First-principles data

At the r²SCAN level, a (110)-oriented orthorhombic AgZnPS₄ surface (Pna2₁, No. 33) (S termination above AgS, from the bulk band edges) shows an E_vac − E_CBM of 4.1 eV.